DFT results

formula & space group & functional & remark & ΔE$_f$ [eV/atom] & observed \\
\hline
copper titanium oxide CuTiO$_2$ & R$\bar{3}$m & DFT-PBEsol & - & -2.04 & - \\
AsBPTl & R3m & PET-OMAD-S (machine-learned potential) & - & 0.34 & - \\
CdMgAsCl & P3m1 & PET-MAD-S 1.6 (machine-learned potential) & doubtful: it includes the strain energy of another functional's geometry & -0.76 & - \\
Au-Ga compound Au$_3$Ga & Pm$\bar{3}$m & WC & - & -0.07 & - \\
AsB$_3$Sb$_2$ & Imm2 & PBEsol+D3(BJ) & doubtful: it includes the strain energy of another functional's geometry & 0.26 & - \\
Mg4SSeTe2 & P4/mmm & SevenNet-l3i5 (machine-learned potential) & - & -0.98 & - \\
AlBNP & R3m & PBE+D3(BJ) & - & -0.82 & - \\
MgAl2O4 & R3m & DFT-PBEsol & - & -3.04 & MgAl2O4 (spinel, Fd-3m): formation enthalpy = -3.3877 eV/atom (298 K) \\
copper iron hafnium oxide CuFeHf$_2$O$_6$ & R3 & DFT-PBE & - & -2.26 & - \\
HgPbSTe & P4/mmm & r²SCAN+SOC & - & -0.26 & - \\
O$_8$Si$_3$Sn & C2/m & DFT (LDA) & - & -2.79 & - \\
Ge$_4$HfO$_8$Sn & P2/m & SCAN & doubtful: it includes the strain energy of another functional's geometry & -1.87 & - \\
lead cadmium selenide PbCdSe$_2$ & Cm & SevenNet-0 (machine-learned potential) & doubtful: it includes the strain energy of another functional's geometry & -0.42 & - \\
Re$_2$S$_7$SeSn$_2$ & P3m1 & PBE+D3(BJ) & - & -0.25 & - \\
lithium indium iodide LiInI$_4$ & R$\bar{3}$m & PBE+D3(BJ) & - & -0.86 & - \\
manganese bismuth bromide Mn$_2$BiBr & R3m & DFT-PBEsol & doubtful: it includes the strain energy of another functional's geometry & 0.14 & - \\